Simulation summary

According to DFT (r2SCAN), Bi2CuO4 (P4/ncc) has a rigidity modulus of 28 GPa and a modulus of elasticity of 73 GPa.